DFT results

r²SCAN+rVV10 predicts that Ta(NMe2)5 adsorbed on fluorinated β-Ga2O3(010), with 2.9 terminal F and 8.7 bridging F per nm² (molecular adsorption, coverage 0.73 nm⁻²) (remark: partly dissociated, with a bond stretched by over 18%; the surface is metastable, as it has a lower form; a bond of the surface opens) has a shortest interfacial Ta-F bond, adsorbate Ta to substrate F of 2.15 Å, a shortest interfacial N-Ga bond, adsorbate N to substrate Ga of 1.96 Å, a maximum change in Ta–N bond length upon adsorption of 0.524 Å, a maximum change in C–N bond length upon adsorption of 0.049 Å and a maximum change in C–H bond length upon adsorption of -0.018 Å.